Simulation summary

r2SCAN+rVV10 shifted to the HSE06 gap predicts that Tl<sub>2</sub>InTaCl<sub>8</sub> [P2/m, no. 10] has a refractive index at 589 nm of 1.71.